Crystal  System  Method  Remark  Result
aqueous-phase scission of the titanium–oxygen bond in Ti(OH)3-OTi(OH)3 (a molecular model for TiO2) by HBr  route starting with metal binding of the new group, in 1 M pre-associated etchant with 3 extra explicit solvent waters  ωB97M-V/SMD//B3LYP-D4  this method missed its lab check; no saddle was found, so a constrained structure stands in for it; includes the metal's uptake of water; the metal may hold too few waters; forms with a further bridge, which can be much lower, were left out  electronic energy of the second saddle point (Ti-O breaking) relative to the separated-reactant asymptote -62.9 kJ/mol
aqueous-phase scission of the hafnium–oxygen bond in Hf(OH)3-OHf(OH)3 (a molecular model for HfO2) by H3PO4  explicit solvation by 6 further H2O, 1 mol dm⁻³ etchant, mechanism in which the metal first coordinates the new ligand  ωB97M-V/SMD//B3LYP-D4  this method missed its lab check; no saddle was found, so a constrained structure stands in for it; includes the metal's uptake of water; the metal may hold too few waters; forms with a further bridge, which can be much lower, were left out  electronic energy of the second saddle point (Hf-O breaking) relative to the separated-reactant asymptote -216.8 kJ/mol
Si–C bond cleavage by HF in the low-k organosilicate cluster model Si(CH3)(OH)2-CH3 in aqueous solution  dissociative reaction path, 1 M etchant, 3 added explicit waters  ωB97M-V/SMD//B3LYP-D4  this method missed its lab check; no saddle was found, so a constrained structure stands in for it  electronic energy of the second transition state relative to the separated reactants (Si-F forms and 2 H transfers) 83.1 kJ/mol
HF2⁻-mediated Si–O bond scission in the SiO2 model cluster Si(OH)2F-OSiH3 in water  plus 2 explicit H2O, etchant conc. 1 M, proceeding associatively  ωB97M-V/SMD//B3LYP-D4  this method missed its lab check; the vibrations don't confirm a saddle  second-step (H transfer) transition-state electronic energy relative to the reactants at infinite separation -43.7 kJ/mol